Relaxed structures from a DFT study of Co(CH3N(CH2)CH2CH2N(CH3)CH3) adsorbed on Al/Co-terminated CoAl(110) precovered with 2.2 I per nm²

They can include metastable forms and reference structures, such as a clean host or a free molecule. Learned potentials proposed many of the starting structures, and made any amorphous part.

A slab (Al32C6Co33H15I2N2, net moment 1.2 μB), relaxed in rev-vdW-DF2 with the first 32 atoms held:
90
Lattice="9.8332 0 0 -3.2777 9.2708 0 0 0 25" pbc="T T F"
Al 0 0 6
Co 2.458 0 6
Al 4.917 0 6
Co 7.375 0 6
Co -0.819 2.318 6
Al 1.639 2.318 6
Co 4.097 2.318 6
Al 6.555 2.318 6
Al -1.639 4.635 6
Co 0.819 4.635 6
Al 3.278 4.635 6
Co 5.736 4.635 6
Co -2.458 6.953 6
Al 0 6.953 6
Co 2.458 6.953 6
Al 4.917 6.953 6
Co 0.819 1.159 8.007
Al 3.278 1.159 8.007
Co 5.736 1.159 8.007
Al 8.194 1.159 8.007
Al 0 3.477 8.007
Co 2.458 3.477 8.007
Al 4.917 3.477 8.007
Co 7.375 3.477 8.007
Co -0.819 5.794 8.007
Al 1.639 5.794 8.007
Co 4.097 5.794 8.007
Al 6.555 5.794 8.007
Al -1.639 8.112 8.007
Co 0.819 8.112 8.007
Al 3.278 8.112 8.007
Co 5.736 8.112 8.007
Co 7.377 0.003 9.996
Co -0.81 2.313 9.996
Al 1.64 2.313 10.02
Co 4.109 2.326 9.988
Al 6.566 2.324 10.01
Co 0.815 4.635 9.987
Al 3.267 4.646 10.022
Co 5.733 4.635 9.993
Al 8.199 4.615 10.015
Co 7.365 6.943 9.985
Al 0.002 6.959 10.044
Co 2.441 6.962 10.015
Al 4.91 6.952 10.011
Al -3.266 9.267 10.046
Co -0.803 9.258 10.002
Al 4.905 0.007 10.06
Co 2.431 3.482 11.946
Co -0.821 5.747 11.936
Al 8.297 1.111 12.031
Co 0.905 1.163 12.035
Al 3.366 1.224 12.036
Co 5.819 1.237 11.991
Co 7.366 3.426 12.008
Al 4.855 3.545 12.034
Al 6.598 5.723 12.027
Co 4.103 5.849 11.998
Al -1.718 8.042 12.009
Co 5.671 8.044 12.006
Al 3.208 8.172 12
Al -0.001 3.457 12.1
Al 1.64 5.78 12.064
Co 0.754 8.1 12.188
Co 2.356 0.06 13.753
H -0.919 6.189 14.2
C 1.182 7.705 14.15
I 6.531 2.344 14.278
I 4.894 6.918 14.268
H 1.562 6.702 14.44
H 1.938 8.432 14.48
H 2.158 2.978 14.716
H -0.003 2.014 14.786
N -0.059 7.976 14.924
C -0.813 6.732 15.16
H 9.561 0.377 15.427
N 1.741 1.043 15.462
H 3.551 2.177 15.471
H -1.824 6.936 15.537
C 0.289 1.309 15.573
C 2.467 2.335 15.552
H -0.263 6.087 15.873
H 4.257 0.163 16.023
C 0.171 8.706 16.197
H 2.237 2.829 16.517
C 2.164 0.147 16.576
H 0.051 1.741 16.566
H -1.919 8.687 16.742
H 0.504 8.017 16.997
H 2.287 0.725 17.511

A slab (Al32C6Co33H15I2N2), relaxed in rev-vdW-DF2 with the first 32 atoms held:
90
Lattice="9.8332 0 0 -3.2777 9.2708 0 0 0 25" pbc="T T F"
Al 0 0 6
Co 2.458 0 6
Al 4.917 0 6
Co 7.375 0 6
Co -0.819 2.318 6
Al 1.639 2.318 6
Co 4.097 2.318 6
Al 6.555 2.318 6
Al -1.639 4.635 6
Co 0.819 4.635 6
Al 3.278 4.635 6
Co 5.736 4.635 6
Co -2.458 6.953 6
Al 0 6.953 6
Co 2.458 6.953 6
Al 4.917 6.953 6
Co 0.819 1.159 8.007
Al 3.278 1.159 8.007
Co 5.736 1.159 8.007
Al 8.194 1.159 8.007
Al 0 3.477 8.007
Co 2.458 3.477 8.007
Al 4.917 3.477 8.007
Co 7.375 3.477 8.007
Co -0.819 5.794 8.007
Al 1.639 5.794 8.007
Co 4.097 5.794 8.007
Al 6.555 5.794 8.007
Al -1.639 8.112 8.007
Co 0.819 8.112 8.007
Al 3.278 8.112 8.007
Co 5.736 8.112 8.007
Co 2.452 0.002 9.996
Al 9.825 0.013 10.016
Al 1.631 2.32 10.015
Co 4.086 2.309 9.988
Al 6.55 2.319 10.038
Co 8.985 2.338 10.023
Co 0.826 4.642 9.994
Al 3.293 4.628 10.048
Co 5.756 4.622 10.009
Co 2.47 6.944 9.995
Al 4.922 6.945 10.011
Co -2.447 6.957 9.993
Al 0.01 6.961 10.01
Al 1.641 9.251 10.014
Co 4.093 9.269 9.976
Al 8.185 4.652 10.057
Co 5.741 1.112 11.936
Co 5.717 8.116 11.929
Al 3.321 1.086 12.035
Al 8.195 1.119 12.032
Co 0.829 1.209 12
Co 2.404 3.403 12.025
Al 4.829 3.4 12.025
Al -0.046 3.548 11.99
Al 1.752 5.747 12.038
Co 4.183 5.809 12.013
Co -0.735 5.868 11.988
Co 0.809 8.06 12.008
Al -1.699 8.178 12.04
Al 6.632 5.877 12.076
Al 3.274 8.094 12.068
Co 7.319 3.494 12.187
H 7.873 3.002 13.773
Co 5.565 4.666 13.809
H 6.045 1.535 14.177
I 1.474 2.33 14.279
C 7.276 3.887 14.25
I -0.017 6.96 14.285
H 8.006 4.558 14.724
H 3.841 7.435 14.685
H 5.596 7.664 14.871
C 5.965 1.958 15.196
N 6.267 3.396 15.155
H 2.799 5.433 15.199
C 4.702 7.215 15.327
N 4.867 5.747 15.426
H 4.936 1.804 15.551
H 6.678 1.436 15.862
H 3.655 4.072 15.945
C 3.593 5.167 15.908
H 6.855 6.041 16.017
H 4.53 7.642 16.336
C 5.975 5.493 16.388
C 6.263 4.008 16.5
H 3.343 5.562 16.913
H 7.23 3.836 17.008
H 5.483 3.502 17.087
H 5.717 5.903 17.385

A slab (Al32C6Co33H15I2N2, net moment 1.4 μB), relaxed in rev-vdW-DF2 with the first 32 atoms held:
90
Lattice="9.8332 0 0 -3.2777 9.2708 0 0 0 25" pbc="T T F"
Al 0 0 6
Co 2.458 0 6
Al 4.917 0 6
Co 7.375 0 6
Co -0.819 2.318 6
Al 1.639 2.318 6
Co 4.097 2.318 6
Al 6.555 2.318 6
Al -1.639 4.635 6
Co 0.819 4.635 6
Al 3.278 4.635 6
Co 5.736 4.635 6
Co -2.458 6.953 6
Al 0 6.953 6
Co 2.458 6.953 6
Al 4.917 6.953 6
Co 0.819 1.159 8.007
Al 3.278 1.159 8.007
Co 5.736 1.159 8.007
Al 8.194 1.159 8.007
Al 0 3.477 8.007
Co 2.458 3.477 8.007
Al 4.917 3.477 8.007
Co 7.375 3.477 8.007
Co -0.819 5.794 8.007
Al 1.639 5.794 8.007
Co 4.097 5.794 8.007
Al 6.555 5.794 8.007
Al -1.639 8.112 8.007
Co 0.819 8.112 8.007
Al 3.278 8.112 8.007
Co 5.736 8.112 8.007
Al 0.008 0.004 10.046
Co 2.444 0.011 10.001
Al 4.912 0 10.019
Co -0.8 2.303 10.016
Co 4.103 2.334 9.986
Al 6.573 2.312 10.02
Al -1.635 4.626 10.013
Co 0.822 4.638 10.002
Al 3.279 4.648 10.009
Co 5.738 4.631 9.99
Co 7.367 6.939 9.983
Al -0.008 6.961 10.045
Co 2.446 6.961 9.998
Al 4.895 6.95 10.013
Co 4.1 9.266 9.988
Al 1.652 2.31 10.062
Co 5.758 1.141 11.94
Co 5.689 8.096 11.94
Al 3.319 1.275 12.031
Al 0.086 3.423 12.014
Al 5.003 3.447 12.033
Co 7.425 3.497 12.001
Co 2.509 3.585 11.993
Co -0.863 5.71 12.009
Co 4.056 5.768 12.002
Al 6.476 5.805 12.022
Al 1.558 5.88 12.044
Al -1.686 8.006 11.998
Co 0.787 8.197 12.044
Al 8.19 1.155 12.061
Al 3.253 8.099 12.087
Co 0.852 1.09 12.207
Co -0.693 9.177 13.742
H 6.039 8.189 14.036
C 0.485 1.326 14.204
I 8.212 4.573 14.268
I 3.287 4.661 14.282
H 9.264 1.507 14.508
H 1.065 2.19 14.562
H 2.438 9.036 14.772
N 0.969 0.121 14.95
H 5.109 1.43 14.906
C 6.467 8.375 15.044
C 5.103 0.439 15.382
H 1.137 7.205 15.394
H 6.869 7.425 15.422
N 0.441 9.19 15.443
H 5.649 8.732 15.7
H 3.015 1.854 15.815
H -0.524 7.367 15.991
C 0.474 7.823 16.012
C 1.461 0.429 16.323
C 2.914 0.857 16.274
H 5.525 0.511 16.405
H 0.838 1.216 16.786
H -1.924 8.792 16.935
H 0.85 7.846 17.055
H 3.331 0.914 17.3

A slab (Al32C6Co33H15I2N2, net moment 0.7 μB), relaxed in rev-vdW-DF2 with the first 32 atoms held:
90
Lattice="9.8332 0 0 -3.2777 9.2708 0 0 0 25" pbc="T T F"
Al 0 0 6
Co 2.458 0 6
Al 4.917 0 6
Co 7.375 0 6
Co -0.819 2.318 6
Al 1.639 2.318 6
Co 4.097 2.318 6
Al 6.555 2.318 6
Al -1.639 4.635 6
Co 0.819 4.635 6
Al 3.278 4.635 6
Co 5.736 4.635 6
Co -2.458 6.953 6
Al 0 6.953 6
Co 2.458 6.953 6
Al 4.917 6.953 6
Co 0.819 1.159 8.007
Al 3.278 1.159 8.007
Co 5.736 1.159 8.007
Al 8.194 1.159 8.007
Al 0 3.477 8.007
Co 2.458 3.477 8.007
Al 4.917 3.477 8.007
Co 7.375 3.477 8.007
Co -0.819 5.794 8.007
Al 1.639 5.794 8.007
Co 4.097 5.794 8.007
Al 6.555 5.794 8.007
Al -1.639 8.112 8.007
Co 0.819 8.112 8.007
Al 3.278 8.112 8.007
Co 5.736 8.112 8.007
Al -0.002 0.009 10.013
Co 2.454 0.006 9.998
Co -0.813 2.323 10
Al 1.63 2.329 10.05
Co 4.092 2.311 9.999
Al 6.562 2.32 10.043
Co 0.828 4.629 9.996
Al 3.283 4.631 10.02
Co 5.726 4.642 9.99
Al 8.192 4.632 10.009
Co 2.465 6.941 10.004
Co -2.464 6.967 9.988
Al -0.002 6.953 10.017
Al 1.639 9.264 10.005
Co 4.098 9.264 10.003
Al 4.92 6.942 10.056
Co -0.835 5.753 11.939
Co 5.701 1.046 12.001
Co 0.765 1.126 12.01
Al 3.194 1.2 12.03
Al 8.115 1.239 12.03
Al 4.976 3.352 12.008
Co 2.511 3.531 12.035
Co 7.396 3.571 12.021
Al 1.565 5.853 12.021
Al 6.559 5.894 12.024
Al 3.353 8.027 12.025
Al -1.561 8.068 12.034
Co 0.856 8.157 11.985
Co 5.762 8.214 12.011
Al 0.018 3.475 12.104
Co 4.029 5.635 12.108
H 2.643 3.805 13.795
Co 5.766 4.636 13.754
C 3.004 4.911 13.773
H 2.144 5.447 14.244
I -3.174 9.236 14.29
I 1.525 9.221 14.272
H 8.195 2.864 14.715
H 4.043 7.066 14.69
N 4.127 4.966 14.776
H 6.726 1.953 15.126
H 4.067 2.911 15.202
H -1.439 5.152 15.18
C 7.389 2.763 15.452
N 6.636 4.038 15.515
C 4.072 6.282 15.455
C 4.164 3.856 15.762
C 7.584 5.108 15.92
H 7.081 6.084 15.931
H 3.166 6.343 16.087
H 4.96 6.441 16.077
H 7.816 2.524 16.447
H 3.319 3.926 16.478
C 5.502 3.906 16.495
H 8.002 4.895 16.923
H 5.631 2.994 17.098
H 5.532 4.758 17.189

A slab (Al32C6Co33H15I2N2, net moment 2.7 μB), relaxed in rev-vdW-DF2 with the first 32 atoms held:
90
Lattice="9.8332 0 0 -3.2777 9.2708 0 0 0 25" pbc="T T F"
Al 0 0 6
Co 2.458 0 6
Al 4.917 0 6
Co 7.375 0 6
Co -0.819 2.318 6
Al 1.639 2.318 6
Co 4.097 2.318 6
Al 6.555 2.318 6
Al -1.639 4.635 6
Co 0.819 4.635 6
Al 3.278 4.635 6
Co 5.736 4.635 6
Co -2.458 6.953 6
Al 0 6.953 6
Co 2.458 6.953 6
Al 4.917 6.953 6
Co 0.819 1.159 8.007
Al 3.278 1.159 8.007
Co 5.736 1.159 8.007
Al 8.194 1.159 8.007
Al 0 3.477 8.007
Co 2.458 3.477 8.007
Al 4.917 3.477 8.007
Co 7.375 3.477 8.007
Co -0.819 5.794 8.007
Al 1.639 5.794 8.007
Co 4.097 5.794 8.007
Al 6.555 5.794 8.007
Al -1.639 8.112 8.007
Co 0.819 8.112 8.007
Al 3.278 8.112 8.007
Co 5.736 8.112 8.007
Co 7.356 0.006 9.998
Al 9.828 0.001 9.989
Co -0.821 2.323 9.99
Al 1.651 2.311 10.032
Co 4.105 2.312 9.998
Al 6.575 2.328 10.008
Co 0.818 4.633 9.994
Al 3.277 4.632 10.013
Co 5.733 4.644 10
Al 8.192 4.633 10.004
Co -2.452 6.944 9.986
Co 2.452 6.968 10.024
Al 4.906 6.963 10.035
Co -0.804 9.26 10.013
Al 1.627 9.254 10.042
Al -0.005 6.965 10.063
Co 0.798 1.099 11.93
Co 5.776 8.167 11.928
Co 5.735 1.163 11.967
Al 0.07 3.398 12.05
Al 4.986 3.439 12.035
Co 2.501 3.514 12.002
Co 7.415 3.522 11.982
Co -0.851 5.714 11.966
Co 4.053 5.739 12.001
Al 1.579 5.813 12.005
Al 6.482 5.864 12.05
Al 3.266 1.176 12.094
Al 8.182 1.163 12.105
Al -1.66 8.097 12.086
Al 3.33 8.093 12.124
Co 0.755 8.09 12.292
Co 5.399 0.065 13.87
I 8.127 4.685 14.25
C 0.115 7.77 14.227
I 3.272 4.603 14.279
H -0.979 7.71 14.395
H 0.518 6.795 14.526
H 2.433 0.906 14.597
H 5.047 8.48 14.709
H 8.063 1.554 14.915
N 0.662 8.798 15.146
C 2.941 0.546 15.505
H 3.903 7.359 15.477
N 6.642 0.146 15.593
H 6.598 2.263 15.639
C 4.382 8.341 15.575
C 7.328 1.447 15.723
H 3.414 1.407 15.996
H 1.779 7.279 16.069
H 2.178 0.106 16.177
C 1.344 8.253 16.341
H 4.978 8.369 16.509
H 7.854 1.513 16.696
C 2.438 9.224 16.741
H 5.281 0.932 16.992
H 0.629 8.082 17.168
H 2.992 8.867 17.629

A slab (Al32C6Co33H15I2N2, net moment 3.3 μB), relaxed in rev-vdW-DF2 with the first 32 atoms held:
90
Lattice="9.8332 0 0 -3.2777 9.2708 0 0 0 25" pbc="T T F"
Al 0 0 6
Co 2.458 0 6
Al 4.917 0 6
Co 7.375 0 6
Co -0.819 2.318 6
Al 1.639 2.318 6
Co 4.097 2.318 6
Al 6.555 2.318 6
Al -1.639 4.635 6
Co 0.819 4.635 6
Al 3.278 4.635 6
Co 5.736 4.635 6
Co -2.458 6.953 6
Al 0 6.953 6
Co 2.458 6.953 6
Al 4.917 6.953 6
Co 0.819 1.159 8.007
Al 3.278 1.159 8.007
Co 5.736 1.159 8.007
Al 8.194 1.159 8.007
Al 0 3.477 8.007
Co 2.458 3.477 8.007
Al 4.917 3.477 8.007
Co 7.375 3.477 8.007
Co -0.819 5.794 8.007
Al 1.639 5.794 8.007
Co 4.097 5.794 8.007
Al 6.555 5.794 8.007
Al -1.639 8.112 8.007
Co 0.819 8.112 8.007
Al 3.278 8.112 8.007
Co 5.736 8.112 8.007
Co 7.386 0.003 9.993
Al 1.637 2.318 9.997
Co 4.099 2.33 10
Al 6.549 2.313 10.029
Co 9.006 2.311 9.976
Co 0.823 4.64 9.994
Co 5.732 4.635 10.015
Al 8.187 4.638 10.004
Co 2.458 6.942 9.997
Al 4.929 6.945 10.02
Co -2.457 6.955 10.015
Al 0.005 6.962 10.033
Co -0.828 9.265 9.991
Al 1.641 9.269 10.006
Al 0.009 0.001 10.063
Al 3.278 4.633 10.063
Al 3.303 1.142 11.957
Co 5.744 1.12 12.001
Co 0.921 1.267 12.045
Co 2.421 3.398 12.039
Al -0.015 3.459 11.966
Co 7.385 3.477 12.004
Co -0.82 5.777 12.002
Co 4.137 5.825 12.02
Co 0.861 8.128 12.009
Al 3.28 8.113 11.967
Co 5.721 8.065 12.02
Al 8.225 1.157 12.052
Al 4.915 3.478 12.101
Al 1.644 5.78 12.078
Al 6.615 5.754 12.119
Al -1.64 8.13 12.087
C 1.361 2.39 13.726
H 2.217 3.192 13.762
Co -1.265 4.373 13.793
I 4.801 0.124 14.268
H 1.833 1.6 14.347
I 4.818 7.023 14.285
H 9.172 1.117 14.494
N 0.267 3 14.615
H 1.397 4.7 15.09
H -1.818 7.03 15.119
H -0.068 6.74 15.201
C -0.443 1.876 15.26
C 0.881 3.888 15.63
H 8.443 2.2 15.71
C -1.023 6.557 15.711
N -1.278 5.1 15.803
H 6.465 5.365 15.906
H 0.198 1.404 16.032
H 1.644 3.333 16.216
H 7.044 3.792 16.511
C 7.261 4.869 16.475
C -0.177 4.445 16.566
H -0.997 7.004 16.725
H -0.608 3.635 17.169
H 0.28 5.163 17.271
H 7.275 5.272 17.507
